1. unpassivated Si0.5Ge0.5(100), p(2×2) buckled-dimer reconstruction, etch step (*Ge)(*Si)(*SiI)GeI → (*Ge)(*Si)GeI2 + *Si (I moving from its neighbour; once the site has reacted with 1 I2), lateral cell size: 1.22 nm²: rev-vdW-DF2//r²SCAN+rVV10 (remark: not checked against measurements; one random arrangement of the alloy; other bonds change too; the product isn't quite the equation's) reaction energy 0.31 eV
2. α-cristobalite SiO2(101) with 4.9 NH2 per nm², etch step (*O)3Si(NH2) + H2O(g) → (*O)3Si(OH) + NH3(g) (H2O replacing NH2), 1.63 nm² cell: HSE06-D3(BJ)//r²SCAN+rVV10 with a ωB97M-V cluster correction (remark: not checked against measurements; a better way to the gas may need less; the surface is metastable, as it has a lower form) desorption energy of the gaseous product 0.26 eV
3. cubic titanium nitride (TiN) in Fm-3m, (100) cleavage through a layer of substitutional S on N sites, 2.79 S/nm² (1 per 4 in-plane primitive cells), charge-neutral cell, cleavage between planes 2.12 Å apart, Ti and N outermost on both faces, S on the relaxed post-cleavage surface: DFT (r2SCAN) work function (of the face with S) 3.9 eV
4. an In dangling bond (backed by two As and one O) near the interface of HfO2 on In-terminated InAs(001), 0.2 Å into the InAs from interface 1, the upper cation-terminated (001) face of InAs against HfO2, Fermi level at the VBM of InAs, against H2 molecules: DFT (r2SCAN) (remark: one site in one model; not checked against measurements) formation energy from the H-passivated site (charge +1) -0.43 eV, formation energy from the H-passivated site (charge 0) 0.30 eV, formation energy from the H-passivated site (charge -1) 1.07 eV
5. α-Al2O3 (0001) (hydroxylated, bridging OH: 15.3 nm⁻²), Cl atom (in Cl2Hf; bonded to Hf; one of 2 alike) of the adsorbed product of the step O-H* + O-HfCl3* → (O)2HfCl2* + HCl (earlier: HfCl4 binds at O-H and loses Cl as HCl), surface coverage 0.73 nm⁻²: PBEsol ΔSCF on r²SCAN+rVV10 geometries (remark: not checked against measurements; the product may have lower forms) core-level Cl 2p3/2 binding-energy shift (relative to Cl bonded to Hf in gaseous HfCl4) -3.44 eV
6. amorphous gallium zinc oxide with an atomic Ga:Zn ratio of 1:2, O atom (of a hydroxyl; neighbours Zn at 2.00 Å (which has 5 O), Zn at 2.03 Å (4 O); H at 0.974 Å; 0.97 Å from the defect) at interstitial H (charge -1; as a hydroxyl; nearest metals Zn at 2.4 Å, Zn at 2.4 Å, Zn at 2.7 Å, Zn at 2.9 Å and Ga at 3.3 Å): HSE06 ΔSCF on r²SCAN geometries (remark: a learned potential made the glass; metals trap two of the electrons, and in HSE06 such forms are almost never as stable as charge +1; includes a lasting rearrangement of the glass; without the cell's charged background, about 0.2 eV higher per unit of positive charge) core-level O 1s binding-energy shift (relative to its element's mean in the defect-free film) 0.21 eV
7. bare (111)-oriented copper surface, B atom (in BH2; bonded to 2 H, and to 3 Cu of the surface) of the adsorbed product of the step BH3 → BH2* + H*, surface coverage 1.14 nm⁻²: r²SCAN on r²SCAN+rVV10 geometries (remark: the product may have lower forms) Bader charge of B (ground state) 0.91 e, Bader charge of B (with the core hole, counting its charge) -0.57 e, adsorbate's gain of Bader electrons with the core hole (which overstates the charge transfer) 1.33
8. gaseous InMe(NEtMe), name: (ethylmethylamido)(methyl)indium: G0W0@ωB97X-D3(BJ)//ωB97X-D3(BJ) (remark: not checked against measurements) binding energy of occupied level 1 (counted from the highest, with levels of like energy grouped) 7.3 eV, binding energy of occupied level 2 (counted from the highest, with levels of like energy grouped) 7.8 eV, binding energy of occupied level 3 (counted from the highest, with levels of like energy grouped) 9.6 eV, binding energy of occupied level 4 (counted from the highest, with levels of like energy grouped) 10.2 eV, binding energy of occupied level 5 (counted from the highest, with levels of like energy grouped) 12.1 eV, binding energy of occupied level 6 (counted from the highest, with levels of like energy grouped) 12.3 eV